We ran r²SCAN on YScTeO6 (P-31c) and found that its K_0 is 150 GPa.
We ran r²SCAN on BaCuGaF6 (C2) and found that its average QTAIM atomic volume of Ba is 26.3 Å3, its average QTAIM atomic volume of Cu is 15.4 Å3, its average QTAIM atomic volume of Ga is 6.5 Å3 and its average QTAIM atomic volume of F is 15.2 Å3.
When AgAu7Ga2Sb2 (I4/mmm) is calculated with r²SCAN, the average interband contribution to Im(ε) in the 800–2500 nm range is 53.
We ran r²SCAN on CaLaSn6 (P4/mmm) and found that its V/N is 27.1 Å^3/atom.
We ran r²SCAN on Sr2IrSn8 (P4/mmm) and found that its ρλ along the worst axis is 47.8 ×10⁻¹⁶ Ω m².
When SrMgPd4Sb2 (R-3m) is calculated with r²SCAN, the ε′(633 nm) is 0.61 and the imaginary part of the dielectric function at 633 nm is 16.
When Li3Sm2DyS6 (C2/m) is calculated with r²SCAN, the effective mass of electrons along the crystallographic b axis is 0.45 m0, the effective electron mass in the a direction is 0.45 m0 and the conduction-band effective mass normal to the (001) plane is 0.54 m0.
When Ca2MnInO5 (P21) is calculated with r2SCAN+U, the CBM effective mass is 2.00 m0.
When Ba3PtAg (Cmmm) is calculated with r²SCAN, the L* value is 67, the CIELAB a* (+ red, − green) is 7, the CIELAB yellow-blue coordinate b* is 13 and the metric chroma C*_ab is 15.
When Ag2ZnF5 (Cc) is calculated with r2SCAN shifted to the HSE06 gap, the calculated onset–gap separation (E_onset − E_gap) is 0.10 eV, the direct-transition absorption onset at α = 10 × 10⁴ cm⁻¹ is 0.83 eV, the direct absorption coefficient at 589 nm is 11 per μm and the limiting efficiency of a 0.5-micrometre-thick solar cell based on the direct absorption spectrum is 21.5 %.
We ran r²SCAN on MgRhCu2 (P4/mmm) and found that its C11 is 168 GPa, its C12 is 131 GPa, its C13 is 120 GPa, its C33 is 187 GPa, its C44 is 90.5 GPa and its C66 is 81.1 GPa.
We ran r2SCAN+U+rVV10 on MnMo2Cl10 (P-1) and found that its manganese 3d occupation number per atom is 5.1, its mean energy of the filled manganese 3d states measured from the valence band edge is -3.38 eV, its molybdenum 4d occupation number per atom is 4.5, its chlorine 3p occupation number per atom is 5.4 and its mean energy of the filled chlorine 3p states measured from the valence band edge is -2.72 eV.
We ran r2SCAN+rVV10 on C7H7BrO2 (P21) and found that its carbon 2p occupation number per atom is 2.7, its mean energy of the filled carbon 2p states measured from the valence band edge is -4.73 eV, its hydrogen 1s occupation number per atom is 0.7, its mean energy of the filled hydrogen 1s states measured from the valence band edge is -5.18 eV, its oxygen 2p occupation number per atom is 4.5 and its mean energy of the filled oxygen 2p states measured from the valence band edge is -4.03 eV.
When Ca2Pd3AgAl4 (P-4m2) is calculated with r²SCAN, the ⟨q_Bader⟩(Ca) is 1.43 e, the ⟨q_Bader⟩(Pd) is -2.39 e, the ⟨q_Bader⟩(Ag) is -1.35 e and the ⟨q_Bader⟩(Al) is 1.42 e.
When Cs3Li2CeBr8 (P-3m1) is calculated with HSE, the max. abs. magnetic moment per Ce atom (within atomic spheres) is 0.99 μ_B.
We ran r2SCAN+rVV10 on EuGeBr4 (C2) and found that its principal EFG component V_zz at the Eu site is 6.11 ×10²¹ V/m², its asymmetry parameter η of the Eu EFG tensor is 0.17, its absolute value of eQV_zz/h at the europium nucleus is 133 MHz, its highest-frequency Eu NQR line is 39.8 MHz, its principal EFG component V_zz at the Ge site is 3.08 ×10²¹ V/m² and its asymmetry parameter η of the Ge EFG tensor is 0.97.
When Hf3NbRu4 (Pmmm) is calculated with r²SCAN, the L* value is 77, the CIELAB a* (+ red, − green) is 0.00, the CIELAB yellow-blue coordinate b* is 0.00 and the metric chroma C*_ab is 0.00.
We ran r²SCAN on Co3Ni (Pm-3m) and found that its cobalt 3d occupation number per atom is 7.7, its barycentre of the filled part of the Co 3d band referenced to the Fermi energy is -3.03 eV, its nickel 3d occupation number per atom is 8.8 and its barycentre of the filled part of the Ni 3d band referenced to the Fermi energy is -2.33 eV.
When NiRhCuZn (F-43m) is calculated with r²SCAN, the Curie temp. is 127 K, the molecular-field ordering temperature is 153 K, the Curie-Weiss temperature θ_CW is 153 K and the spin wave (SW) bandwidth W_SW is 158 meV.
When LaCoAl (C2/m) is calculated with r²SCAN, the lanthanum 5d occupation number per atom is 2.4, the barycentre of the filled part of the La 5d band referenced to the Fermi energy is -2.24 eV, the lanthanum 4f occupation number per atom is 0.3, the barycentre of the filled part of the La 4f band referenced to the Fermi energy is -1.27 eV, the cobalt 3d occupation number per atom is 8.0 and the barycentre of the filled part of the Co 3d band referenced to the Fermi energy is -1.55 eV.
We ran r²SCAN on TbNi4P2 (P42/mnm) and found that its unscreened Drude plasma frequency ħω_p is 2.82 eV, its lowest principal unscreened plasma frequency is 2.60 eV, its plasmonic FOM (−Re ε/Im ε) at 633 nm is 0.21, its solar absorptance of an opaque sample is 43 %, its daylight transmittance of a 10 nm film is 35 % and its average interband contribution to Im(ε) in the 800–2500 nm range is 39.
When the 121Sb Mössbauer spectrum of Ca2Au3Sb (Fmmm) is calculated with r²SCAN, the antimony isomer shift referenced to InSb is 0.67 mm/s, the quadrupole coupling eQV_zz at the Sb site is 7.07 mm/s, the principal EFG component V_zz at the Sb site is -16.1 ×10²¹ V/m² and the asymmetry parameter η of the Sb EFG tensor is 0.08.
We ran r²SCAN on Nb12ZnAl3 (Pmmm) and found that its absorption cross section per unit volume of a small sphere in water from 400 to 700 nm is 12 μm²/μm³ and its absorption cross section per unit volume of a small sphere in water from 700 to 1350 nm is 4.4 μm²/μm³.
We ran HSE on Ag2ReBr6 (R-3) and found that its calculated band gap E_g is 2.32 eV.